Computed values

1. MnFe2Ni3 (Pmmm, orthorhombic): PBEsol a-axis length 2.450 Å, unit cell dimension b 3.547 Å, c-axis lattice parameter 7.373 Å, mass per unit volume 8.880 g cm⁻³, average nearest-neighbor distance 2.449 Å, shortest interatomic distance d_min 2.447 Å